Compound, Symmetry, Case, Theory, Calculated smallest direct gap [eV], lab value
chalcopyrite AgAlSe₂, -, -1% equibiaxial strain in (001), DD-RSH-CAM, 2.695, "unstrained AgAlSe2 (chalcopyrite, I-42d): band gap = 2.55 eV"
orthorhombic Cd₄Hg₂SeSTe₄, C222, -, CAM-B3LYP, 3.149, -
tetragonal GeCO₄, I-4, -, SCAN0, 8.545, -
monoclinic Ca₂HgC₃N₆, C2/m, -, DD-r²SCANH, 3.750, -
tetragonal Be₂ZnSe₂Te, I-4m2, -, DFT-HSE06, 3.130, -
triclinic C₆H₈N₁₀O₁₀, P-1, +1% equibiaxial strain in (001), DD-PBE0, 5.143, -
cubic Cs₂KYBr₆, Fm-3m, +2.4% equibiaxial strain in (001), GW (G0W0@HSE06), 6.888, -
trigonal ZnPtF₆, P-31c, -, DFT-r2SCAN, 2.694, -